Computed values

compound  space group  functional  net spin moment [μB/atom]
ZrNb₄Ru₅  P4/mmm  r2SCAN  0.18